orthorhombic IrFe₃P₂ (Pmc2₁)
functional: r2SCAN meta-GGA
density of states at the Fermi level with spin-orbit coupling: 0.22 per eV per atom
cohesion energy calculated with SO coupling: 4.79 eV atom⁻¹